Calculated properties

When a Hf atom (in Cl2Hf; bonded to 2 Cl, and to 3 O of the surface) of the adsorbed product of the step O-H* + O-HfCl3* → (O)2HfCl2* + HCl (earlier: HfCl4 binds at O-H and loses Cl as HCl) on hydroxylated monoclinic HfO$_{2}$ (001) facet with 7.6 μ-OH groups per nm² (coverage 0.95 per nm²) is calculated with PBEsol ΔSCF on r2SCAN+rVV10 geometries (remark: its lab check passed, but had no case like this; its calibration, in a metal, may not carry over; the product may have lower forms; less sure for a transition metal in a compound), the Hf 4f7/2 binding energy (referenced to the vacuum level of the adsorbate-free surface, calibrated to one measured line) is 21.26 eV.